Ge5C3 (space group P-43m, no. 215), substitutional nitrogen on the carbon site (NC), 16.7% N; WC; calculated ε(lowest unoccupied) − ε(highest occupied) 0.000 eV
chalcopyrite copper indium diselenide (space group I-42d, no. 122), substitutional mercury on the indium site (HgIn), 1 in 8; optB86b-vdW; calculated ε(lowest unoccupied) − ε(highest occupied) 0.000 eV
ScTaO4 (scandium tantalate) (space group C2/c, no. 15), neutral scandium vacancy (VSc), 24-atom cell; GGA-PBE; calculated ε(lowest unoccupied) − ε(highest occupied) 0.000 eV
Hf3ZrSe8 (space group P2/m, no. 10), neutral hafnium vacancy (VHf) (site 3 of 3), 24-atom cell; HSE (remark: doubtful: the moment doesn't fit the electron count, so bands are partly filled on this k-mesh); calculated ε(lowest unoccupied) − ε(highest occupied) 0.000 eV; net magnetic moment of the simulation cell (spin only) 1.25 μB; max. atomic spin moment ms 0.147 μB
NaY2CuS4 (space group Cmcm, no. 63), substitutional arsenic on the sulfur site (AsS) (next to 2 Cu), 12.5% As; LDA; calculated ε(lowest unoccupied) − ε(highest occupied) 0.000 eV
AlSb (aluminum antimonide) (space group I-4m2, no. 119), neutral antimony vacancy (VSb), under +1.6% of biaxial strain in the (001) plane, 54-atom cell; WC; calculated ε(lowest unoccupied) − ε(highest occupied) 0.000 eV
GaAl5P3As3 (space group P3m1, no. 156), neutral phosphorus self-interstitial (P_i), 48-atom cell; r²SCAN; calculated ε(lowest unoccupied) − ε(highest occupied) 0.000 eV
Li2TaSbO6 (space group R3, no. 146), substitutional molybdenum on the tantalum site (MoTa), 1 in 4; r²SCAN0; calculated ε(lowest unoccupied) − ε(highest occupied) 0.000 eV; net magnetic moment of the simulation cell (spin only) 1 μB; max. atomic spin moment ms 0.872 μB